Calculated properties

AuPdBa4 (space group C2/c, No. 15) by GGA-PBEsol => volume 44.0 Å³ per atom
ordered Hg0.5Zn0.5Se0.5Te0.5 (space group Pmn2_1, No. 31) by GGA-PBEsol => density of states within about 0.2 eV of the Fermi level 0.019 states/eV per atom, shear modulus (Hill average) 19.02 GPa, Young's modulus (Hill average) 50.62 GPa, Poisson's ratio (Hill average) 0.330, longitudinal speed of sound in a polycrystal 3.267 km/s, transverse speed of sound in a polycrystal 1.644 km/s
LaYSbTe (space group R3m), neutral Te vacancy, 28-atom cell, from the pure elements by PET-OMAD-S (machine-learned potential) => defect formation energy 3.39 eV
In4Cu (space group P4/nbm, No. 125) by GGA-PBEsol => density of states within about 0.2 eV of the Fermi level 0.410 states/eV per atom